DFT results

| crystal | space group | system | functional | remark | result |
|---|---|---|---|---|---|
| rutile SnO2 | P42/mnm | Re on Sn's site, charge +2, spin 1/2, about D2h symmetry, nucleus: O with 1 Re at 1.94 Å and 2 Sn at 2.14 to 2.17 Å, 1.94 Å from the atom with the most spin, mean of 4 alike | r2SCAN on HSE06 geometries | in a test radical the isotropic part was over 25% off the all-electron value | ¹⁷O Fermi contact term -6.37 MHz; A_dip(¹⁷O) (A∥ = A_iso + 2A_dip) -5.34 MHz |
| the gas-phase ligand exchange SiF4 + GeH4 → SiHF3 + GeH3F | - | - | r2SCAN-D4//ωB97X-D3(BJ) | not checked against measurements | H(products) − H(reactants) at 298 K 93.8 kJ mol⁻¹ |
| hydroxylated anatase TiO₂(001) at a terminal OH coverage of 4.7 nm⁻² | - | Cl atom (bonded to Si, and to Ti of the surface; one of 2 alike) of intact adsorbed SiCl4, coverage 0.78 per nm² | PBEsol ΔSCF on r2SCAN+rVV10 geometries | not checked against measurements; the real surface's full reconstruction is left out | E_B(Cl 2p3/2) − E_B(Cl 2p3/2, Cl bonded to Si in SiCl₄ gas) -2.03 eV |
| the gas-phase ligand exchange MoF5 + SiCl4 → MoClF4 + SiCl3F | - | - | PW6B95-D3(BJ)//ωB97X-D3(BJ) | not checked against measurements | ΔH‡ (298 K, doublet path, vs. separated reactants) 25.1 kJ mol⁻¹ |
| divanadium nitride (V₂N) | P-31m | vacancy-mediated migration of gold, on V's site, paired with a vacancy of V | optB86b-vdW on r2SCAN geometries | the same calculation in r2SCAN missed its lab check | extrinsic diffusion activation energy (fixed vacancy concentration) 2.11 eV |
| bare Si0.5Ge0.5(100), with buckled dimers (p(2×2)) | - | Cl atom (bonded to Si of the surface; one of 2 alike) of reacted Cl2 (split into 2 × Cl (on Si)), coverage 0.82 per nm² | HSE06 ΔSCF on r2SCAN+rVV10 geometries | not checked against measurements; one random arrangement of the alloy; other products may be lower | Cl 2p3/2 binding energy shift relative to Cl bonded to Cl in gas-phase Cl₂ -4.36 eV |
| clean Si(001)-2×1, strained by −1.5% in its plane | - | reaction Ga (adatom) + Si (top layer) → Ga (top layer) + Si (adatom) (an adatom's exchange into the top layer), 2.29 nm² cell | transition-state theory on RPBE//r2SCAN+rVV10 | not checked against measurements; this method's largest rise lies between other states | log10 of the rate constant in s⁻¹ at 400 °C 1.6; log10 of the rate constant in s⁻¹ at 600 °C 4.3; log10 of the rate constant in s⁻¹ at 800 °C 5.9; log10 of the rate constant in s⁻¹ at 1000 °C 7.0 |
| zincblende zinc(II) selenide | F-43m | lithium-hydrogen pair (Li_Zn–Hᵢ), charge 0, C3v symmetry, local vibrational mode: the highest of 3, mainly a stretch of Se-H | DFT-r2SCAN | the cell may be too small | ν_anh(0→1) of the uncoupled mode 2288 cm-1; anharmonic first-overtone frequency 4476 cm-1; anharmonic fundamental wavenumber with deuterium substituted for hydrogen 1648 cm-1; anharmonic H/D frequency ratio 1.388; anharmonic frequency shift relative to the harmonic value -4.3 % |
| GaN(10-10), with one F on each top Ga and one H on each top N | - | Cl atom (bonded to Ga of the surface; accepting an H bond from N) of reacted SiMe3Cl (split into C3H9FSi (with F from the slab, with no bond to the surface) and Cl (on Ga)), coverage 1.01 per nm² | r2SCAN+rVV10 | other products may be lower | interatomic distance of the Cl-Ga bond (adsorbate to substrate) 2.16 Å; H···A hydrogen-bond length (accepted from N) 2.60 Å; vertical distance above the highest heavy atom of the adsorbate-free surface 0.5 Å |
| diamond (carbon) | - | ruthenium substitutional (Ru_C), charge +1, spin 1/2, about D2d symmetry, nucleus: C with 4 C at 1.52 to 1.56 Å, 2.57 Å from the atom with the most spin, mean of 4 alike | DFT-HSE06 | - | smallest-magnitude principal component of the carbon-13 HFC tensor 26.3 MHz; A(¹³C) principal value (second largest in magnitude) 26.3 MHz; largest-magnitude principal value of the ¹³C hyperfine tensor 38.2 MHz; core spin-polarisation contribution to the ¹³C Fermi contact term -3.19 MHz |
| (101) facet of SiO₂ in the α-cristobalite phase capped with 4.9 F per nm² | - | N atom (bonded to 2 C and Hf; one of 3 alike) of intact adsorbed Hf(NEtMe)4, coverage 0.61 per nm² | PBEsol ΔSCF on r2SCAN+rVV10 geometries | its lab check passed, but had no case like this | N 1s core ionization energy (relative to the vacuum level of the surface with no adsorbate, calibrated using one experimental peak) 403.51 eV |
| clean 4H-SiC(11-20) after uptake of 7.5 HBr/nm² | - | 1.07 nm² cell | r2SCAN+rVV10 | from a provisional projection | back-bond strength as mean ICOHP before modification, C–Si bonds that stay intact at surface C bonding to 1 added H -8.61 eV; mean ICOHP of remaining carbon–silicon back bonds after the modification at surface C attached to 1 added H -7.40 eV |
| Ti₂AlC | P6₃/mmc | vacancy-mediated migration of platinum, on Al's site, paired with a vacancy of Al | optB86b-vdW on r2SCAN geometries | the same calculation in r2SCAN missed its lab check | extrinsic diffusion activation energy (fixed vacancy concentration) 0.66 eV |
| interstitial H near the interface of SiO2 on relaxed Si0.25Ge0.75(001) | - | 8.6 Å into the Si0.25Ge0.75 from interface 1, bonded to 1 Ge + 1 Si at charge +1, bonded to 1 Si at charge -1 | DFT-HSE06 | one site in one model; a metastable level; this method missed its lab check | (+1/0) charge transition level above the VBM of Si₀.₂₅Ge₀.₇₅ 0.59 eV; conduction band minimum of Si₀.₂₅Ge₀.₇₅ minus the (+1/0) charge transition level 0.24 eV; E(+1/0) − E_V, with E_V of amorphous SiO₂ 4.96 eV; E_CBM(a-SiO₂) − ε(+1/0) 2.51 eV; (0/-1) charge transition level above the VBM of Si₀.₂₅Ge₀.₇₅ 0.10 eV; conduction band minimum of Si₀.₂₅Ge₀.₇₅ minus the (0/-1) charge transition level 0.73 eV |
| the reaction cyclo[CH(O)CHCH2CH2CHCH]* → chd* + O* on Ir(100) | - | chd: 1,3-cyclohexadiene | rev-vdW-DF2 | not checked against measurements | energy of reaction with all species adsorbed separately -0.45 eV |
| amorphous multicomponent oxide with In, Ga and Zn cations in a mole ratio of 5:1:3 | - | Zn atom (bonded to 4 O; 3.48 Å from the defect) at an O vacancy holding one H (charge -1; as H on metal; the missing O was bonded to 4 In; nearest metals In at 1.8 Å, In at 1.9 Å, In at 2.1 Å, In at 2.8 Å and Ga at 3.7 Å) | HSE06 on r2SCAN geometries | such values missed their lab check; a learned potential made the glass; it may ionize in a larger cell; metals trap two of the electrons, and in HSE06 such forms are almost never as stable as charge +1; the sign means little, as η is near 1 | ⁶⁷Zn quadrupolar coupling constant C_Q -24.2 MHz |
| clean α-Al₂O₃(0001) | - | surface O atom (bonded to 3 Al, and to Si of the adsorbate; level with the adsorbate-free surface's top heavy atom) beside intact adsorbed SiH2, coverage 0.73 per nm² | r2SCAN+rVV10 | at best metastable, as a reacted form is lower | min. O-Al bond distance 1.87 Å; length of the longest oxygen–aluminum bond 2.03 Å; substrate–adsorbate bond distance d(O–Si) 1.81 Å |
| non-crystalline In-Ga oxide of metal composition In:Ga = 1:2 | - | mean spectrum of 8 random O atoms, defect-free, quenched sample 3, 1 eV broadening, energy scale calibrated to ZnO's measured peak | r2SCAN with a full core hole | such values missed their lab check; a learned potential made the glass | O K-edge onset energy (σ = 0.25 Mb) 531.93 eV; O K-edge absorption centroid position in the 528–548 eV window 538.64 eV; O K-edge XAS peak position (1st of 2 peaks) 534.5 eV; position of the 2nd of 2 oxygen K-edge absorption peaks 537.4 eV |
| the gas-phase dissociative ionization e⁻ + NbF5(NHMe2) → NbF5⁺ + HNMe2 + 2 e⁻ | - | - | ωB97M-V//ωB97X-D3(BJ) | not checked against measurements | reaction threshold energy from thermochemistry at 0 K 14.61 eV |
| substitutional S on Si sites at the WSi₂(110)/TaN(0001) interface (tetragonal WSi₂, Ta-terminated WC-type TaN) | - | substituting on the most open Si site, one solute atom per 0.71 nm², matched at 4:9 surface cells, rotated by 0.2°, TaN strained by 3.1% and 2.3% | DFT-r2SCAN | not checked against measurements; an idealized interface, with no sites tried inside the TaN | impurity segregation energy with respect to a substitutional lattice site in bulk WSi₂ (negative if bound) -0.52 eV |
| ruthenium monoaluminide (RuAl) | Pm-3m | step running along the [1-11] direction on the (110) facet, unreconstructed, one layer high | DFT-PBEsol | not checked against measurements; not resolved from the numerical error | A in the step energy per length β(w) = β_0 + A/w² (w = terrace width) -45 meV Å |
| the aqueous cleavage of the Si-N bond of Si(NHSiH3)2(NH2)-NH2 (a cluster model of silicon nitride) by H2PO4⁻ | - | 3 further explicit waters, etchant at 1 mol/L, associative path | r2SCAN-D4/SMD//B3LYP-D4 | this method missed its lab check; the change with temperature is unreliable; ωB97M-V's Si-N barriers are far below those from measured etch rates | lg(k/s⁻¹) per bond from Eyring theory at 80 °C and c(etchant) = 1 mol/L 6.7; lg(k/s⁻¹) per bond from Eyring theory at 160 °C and c(etchant) = 1 mol/L 6.1 |
| hydroxylated monoclinic HfO₂(-111) surface bearing 2.3 terminal OH and 2.3 bridging OH per nm² | - | reaction O-H* + SiH(NMe2)3 → O-SiH(NMe2)2* + HNMe2 (first ligand exchange), 1.31 nm² cell | r2SCAN+rVV10 | other bonds change too | final-state Si–O bond length (new bond) 1.84 Å |
| OsAl | Pm-3m | vacancy-mediated migration of copper, on Os's site, paired with a vacancy of Os | DFT-r2SCAN | - | copper Bader net charge in the minimum-energy state -0.68 e; local magnetic moment on Cu in the most stable configuration 0 μ_B; ground-state relaxation volume -1.9 Å^3; shortest Cu-Al distance in the lowest-energy state 2.60 Å; shortest Cu-Os distance in the lowest-energy state 2.94 Å |